Simulation summary

β-silicon carbide, Ir substituting for C, under the most favourable growth conditions for the dopant, Δμ_Ir = -0.87 eV and Δμ_C = 0 eV relative to the elemental phases | r²SCAN with HSE06 band edges (remark: not converged with the cell's size; not checked against measurements) | E$_f$(q = +1, E$_F$ = E$_{VBM}$) 3.02 eV | E$_f$(q = -1, E$_F$ = E$_{VBM}$) 7.94 eV | ΔH$_f$ (E$_F$ = E$_{VBM}$ + E$_g$/2) 4.13 eV
orthorhombic hafnia (Pca2$_1$), Gd substituting for Hf, under the most favourable growth conditions for the dopant, Δμ_Gd = -7.98 eV and Δμ_Hf = -9.15 eV relative to the elemental phases | r²SCAN with HSE06 band edges + a polaron self-interaction correction (remark: the guest's 4f shell is frozen; not checked against measurements) | E$_f$(q = 0, E$_F$ = E$_{VBM}$) 2.01 eV